Calculations on the reaction Ni(acac)2(g) + 13/11 SiH4(g) → Ni(s) + 13/11 SiH3OC(CH3)(CHC(CH3)(O))(g) + 4/11 CH3C(CH2)OH(g) + 13/11 C2H4(g) + 7/11 CO2(g) (acac: acetylacetonate) with RPBE//rev-vdW-DF2 (remark: this method missed its lab check, putting depositions too far uphill) yield an electronic reaction energy of -0.01 eV, a reaction free energy with each gas at 1 bar (200 °C) of -1.06 eV, a reaction free energy with each gas at 1 bar (300 °C) of -1.27 eV and a reaction free energy with each gas at 1 bar (400 °C) of -1.49 eV.
Calculations on a Ga atom (with a share of the trapped electrons; neighbours O at 1.87, 1.91 and 1.94 Å; nearest metal Zn at 2.46 Å; 1.51 Å from the defect) at an O vacancy with one H 2.1 Å away (charge -1; as H on metal; the missing O was bonded to 1 Ga and 3 Zn; the metals nearest to the vacant site are Ga at 1.5 Å, Zn at 1.7 Å, Zn at 1.8 Å, Zn at 2.0 Å and Zn at 3.3 Å) in amorphous In-Ga-Zn-O (In:Ga:Zn = 1:1:2) with r2SCAN ΔSCF (remark: not checked against measurements; a learned potential made the glass; it may ionize in a larger cell; metals trap two of the electrons, and in HSE06 such forms are almost never as stable as charge +1; without the cell's charged background, about 0.2 eV higher per unit of positive charge) yield a core-level Ga 2p binding-energy shift (relative to its element's mean in the defect-free film) of -0.67 eV.
Calculations on S-covered Mo(211) at a coverage of 4.1 S atoms/nm², starting from the clean surface (0.97 nm² cell) with r2SCAN+rVV10 (remark: from a provisional projection; r2SCAN+rVV10's magnetism here may be an artefact) yield a mean S-Mo ICOHP (added S bonded to 4 Mo) of -2.58 eV and a mean S-Mo bond order ICOBI (added S bonded to 4 Mo) of 0.41.
With DD-r2SCAN, we obtain for a vacant antimony site (VSb) in GaSb-I (net spin 1 μB at charge 0 and 0 μB at charge -1) (remark: one charge is never the lowest (negative U); the same atoms are lower as another defect; such values missed their lab check) a relaxation energy (charge -1, from the geometry of charge 0) of 0.43 eV.
Calculations on rhodium at the gallium position (RhGa) in α-GaN (charge +1, spin 1/2, about C1 symmetry, nucleus: Ga with 4 N at 1.94 to 1.99 Å, 3.24 Å from the atom with the most spin) with PBEsol on HSE06 geometries yield a quadrupole coupling eQVzz/h of ⁶⁹Ga of 11.8 MHz and a net spin on the atom (in its Voronoi cell) of 0.006 electrons.
Calculations on the reaction ZrI* + 3 F* → ZrF3I(g) at the added Zr atom (originally bonded to 6 F) on β-ZrF4(100) with one added ZrF4 unit (1.54 nm² cell) with RPBE//r2SCAN+rVV10 (remark: not checked against measurements) yield a desorption energy of the etch product of -0.31 eV.
Calculations on a C atom (in C5H7O2; bonded to H and 2 C) of reacted acetylacetone (enol) (split into C5H7O2 (on Sn) and H (on O)) on bare (110)-oriented surface of rutile-structured SnO2 (coverage 0.78 per nm²) with PBEsol ΔSCF on r2SCAN+rVV10 geometries (remark: not checked against measurements; other products may be lower) yield a core-level C 1s binding-energy shift (relative to C bonded to H and 2 C in gaseous Hacac) of -0.12 eV.
Calculations on the gas-phase formation of MoCl2F4 and HF from MoClF5 and HCl by protonolysis with transition-state theory with Eckart tunneling on ωB97M-V//ωB97X-D3(BJ) (remark: this method missed its lab check on rates) yield a log10 of the reaction probability per collision (100 °C, high-pressure limit) of -16.9, a log10 of the reaction probability per collision (200 °C, high-pressure limit) of -14.2, a log10 of the reaction probability per collision (300 °C, high-pressure limit) of -12.4 and a log10 of the reaction probability per collision (400 °C, high-pressure limit) of -11.2.
With r2SCAN on an unrelaxed geometry taken from a crystal, we obtain for gaseous Fe(tmeda)(C6H14N3)2 (C6H14N3 has SMILES CC[N-]N=NC(C)(C)C) (from the crystal with space group Pna21, 4 formula units per primitive cell, an ordered model of a disordered crystal) an energy of the S = 1 state relative to the S = 2 state of 84 kJ/mol and an energy of the S = 0 state relative to the S = 2 state of 89 kJ/mol.
With r2SCAN+rVV10, we obtain for tetragonal (P42/nmc) HfO2 with V on 12.5% of the cation sites and N on 6.25% of the anion sites (stress-free, one quasi-random Hf28V4O60N4 cell) (remark: the tetragonal cell is distorted, and is tetragonal only on average) a mean Born effective charge of V of 4.87 e, a mean Born effective charge of Hf of 5.35 e, a mean Born effective charge of O of -2.65 e and a mean Born effective charge of N of -2.52 e.
Calculations on HCOOH adsorbed on Ru(0001) precovered with 1.9 (MeCp) per nm² (1.59 nm² cell) with rev-vdW-DF2 (remark: this method missed its lab check on clean surfaces; the clean surface's cell may differ in width) yield a change in adsorption energy from the clean surface (positive if weaker) of 0.03 eV.
Calculations on the reaction Hf(NH2)CpCl3* → HfCp(NH)Cl3* + H* on Hf/N-terminated HfN(100) with rev-vdW-DF2 (remark: this method missed its lab check) yield an activation barrier from the adsorbed reactant of 1.00 eV.
Calculations on the etch step HCl(g) → Cl (on 1 In) + H (on 1 P) (HCl splitting its H-Cl bond, starting over In and P) on bare InP(110) (1.47 nm² cell) with r2SCAN+rVV10 (remark: its k-points omit Γ, so the gap may be too wide) yield a highest occupied level of the slab (before the step, relative to vacuum) of -5.66 eV and a lowest unoccupied level of the slab (before the step, relative to vacuum) of -3.80 eV.
With RPBE on rescaled PBEsol geometries, we obtain for the step edge parallel to [01-1] (vicinal tilt toward (111)) between (211) terraces of W (space group Im-3m) (unreconstructed, one layer high, from the vicinal (533) surface with terraces 14.6 Å wide) (remark: rough, as it depends on the slab's thickness; such dipoles came out smaller than the few measured ones) a step dipole moment per period (positive if it lowers the work function) of 0.158 D.
Calculations on the beryllium-germanium pair (BeSi–GeSi) in 4H-SiC (space group P63mc) (4H polytype, charge -1, spin 1/2, on the hexagonal site of Si and the hexagonal site of Si, about C1 symmetry, nucleus: C with 4 Si at 1.89 to 1.90 Å, 2.96 Å from the atom with the most spin) with HSE06 yield a principal ¹³C hyperfine value (smallest in size) of 4.35 MHz, a principal ¹³C hyperfine value (middle in size) of 4.51 MHz, a principal ¹³C hyperfine value (largest in size) of 27.3 MHz and a core-polarization part of the isotropic ¹³C hyperfine coupling of -8.44 MHz.
Calculations on SiH3CH3 adsorbate on CoSi2(111) (Si termination) precovered with diisopropylacetamidinate at 1.3 nm⁻² (1.49 nm² cell, iPr-amd: N,N'-diisopropylacetamidinate) with rev-vdW-DF2 (remark: this method missed its lab check on clean surfaces; the clean surface's cell may differ in width) yield a change in adsorption energy from the clean surface (positive if weaker) of 0.01 eV.
Calculations on Os migration by the vacancy mechanism in MoP (space group P-6m2) (on P's site, paired with a vacancy of P) with r²SCAN (remark: not checked against measurements; the host rearranges differently round the pair and the lone vacancy) yield a solute-vacancy binding energy (positive if they attract) of 0.93 eV.
Calculations on the tungsten-oxygen pair (W_In–O_i) in c-In2O3 (charge +3, C1 symmetry, atom: the defect's O, with 1 O, 1 W and 1 In as neighbours) with r²SCAN yield an on-site force constant (stiffest axis, with all other atoms held) of 29.7 eV/Å², an on-site force constant (middle axis, with all other atoms held) of 15.4 eV/Å² and an on-site force constant (softest axis, with all other atoms held) of 5.49 eV/Å².
Calculations on H loss from adsorbed SiH4 to give SiH3* and H* on the Ni/Si termination of NiSi(111) after preadsorption of 6.9 Cl atoms nm⁻² (1.16 nm² cell) with optB88-vdW//rev-vdW-DF2 (remark: the same calculation in rev-vdW-DF2 missed its lab check on clean surfaces' barriers) yield an activation barrier from the adsorbed reactant of 0.49 eV.
With HSE06 on r2SCAN geometries, we obtain for an O atom (bonded to 2 In and 1 Ga; 3.13 Å from the defect) at an O vacancy holding two H (charge 0; as two H on metals; the missing O was bonded to 3 Ga; nearest metals Ga at 2.1 Å, Ga at 2.3 Å, Ga at 2.9 Å, Zn at 3.0 Å and Ga at 3.2 Å) in amorphous In-Ga-Zn-O (In:Ga:Zn = 1:4:1) (remark: such values missed their lab check; a learned potential made the glass; includes a lasting rearrangement of the glass) a quadrupole coupling C_Q of ¹⁷O of 5.78 MHz.
With r2SCAN+rVV10 with HSE06 band edges, we obtain for the phosphorus interstitial (P_i) in paraguanajuatite (Bi2Se3) (remark: a lower state may be missing; a further charge may be stable; this method missed its lab check) a lowest stable charge of -1 e.
Calculations on the reaction SiBr3CH3* → SiBr2CH3* + Br* on Si-terminated ZrSi2(021) (axes c < a < b) with RPBE//rev-vdW-DF2 (remark: the saddle is mainly another motion than the bond's breaking) yield an energy of the transition state relative to the gas-phase reactant of 0.85 eV.
With binary-encounter-Bethe (BEB) theory on G0W0 levels//ωB97X-D3(BJ), we obtain for gaseous InMe2(OtBu) (name: (tert-butoxo)dimethylindium) (remark: not checked against measurements) a total electron-impact ionization cross section at 70 eV of 24.9 Å², a total electron-impact ionization cross section at 100 eV of 24.3 Å², a total electron-impact ionization cross section at 200 eV of 19.5 Å², a total electron-impact ionization cross section at 500 eV of 11.6 Å² and a total electron-impact ionization cross section at 1000 eV of 7.11 Å².
With HSE06 ΔSCF on r2SCAN+rVV10 geometries, we obtain for an O atom (in C2H7O3Si; bonded to C and Si; accepting an H bond from O) of the adsorbed product of the step O-Si(OMe)3* + H2O → O-Si(OH)(OMe)2* + MeOH (earlier: Si(OMe)4 binds at O-H and loses OMe as MeOH) on amorphous SiO2 with 4.1 OH per nm² (coverage 0.69 per nm²) (remark: its lab check passed, but had no case like this; one small patch, and a learned potential made the glass; the surface is metastable, as it has a lower form; the product may have lower forms) a core-level O 1s binding energy (from the vacuum level of the adsorbate-free surface, calibrated to one measured line) of 538.34 eV and a core-level O 1s binding-energy shift (relative to the substrate's own line) of 0.17 eV.